Calculated properties

Sr₂ZrNbO₆ in P4/mmm, no. 123, pressurized to 9 GPa / DFT (PBEsol) / near-Fermi-level density of states (DOS, window half-width ≈ 0.2 eV) 0.185 states/eV per atom
W₂Se₃Te in P3m1, no. 156 / MS2 / harmonic average of the effective mass of holes over crystal directions 0.922 mₑ
ZnNi2O4 in Fd-3m, no spin / AM05 (remark: doubtful) / near-Fermi-level density of states (DOS, window half-width ≈ 0.4 eV) 0.826 states/eV per atom
pyrite-type magnesium ditelluride, (111)-plane biaxial strain: +0.75% / PET-OMat-S+D3(BJ) (machine-learned potential) / softest optical mode frequency at q = 0 (negative if unstable) 57.80 cm^-1
ScGaAl₂O₆ in Cm, no. 8 / DFT (PBEsol) / density 4.121 g/cm³ / average nearest-neighbour interatomic distance 1.819 Å / a 12.36 Å / b-axis lattice constant 3.060 Å / c-axis lattice parameter 5.785 Å / lattice angle β of the conventional cell 102.9 °
GeSiO₄ in I4₁md, no. 109, (001)-plane biaxial strain: +0.5% / DFT (PBEsol) / strain-induced change in total energy 0.413 meV/atom / mean biaxial stress (tension positive) 2.086 GPa
ScInN₂ in R3̄m, no. 166, (0001)-plane biaxial strain: +0.8% / HSE03 / calculated direct band gap 3.433 eV
Y₂SiWO₈ in I4̄, no. 82, +1.5% axial strain along [001] at fixed cross-section / PET-OMat-S (machine-learned potential) / strain-induced change in total energy 1.736 meV/atom / longitudinal stress in uniaxial tension (+) or compression (−) 3.069 GPa